Calculated properties

Sn2Ba2Sb2As in C2/m, monoclinic by r²SCAN+rVV10 => unscreened free-carrier plasma energy ħω_p 2.25 eV, unscreened plasma energy (minimum over polarisation directions) 1.36 eV, ħω of the lowest plasmon 11.47 eV, opaque-surface solar absorptance α_sol 57 %, VLT (10 nm film) 32 %, energy width ΔE of the hyperbolic window 0.00 eV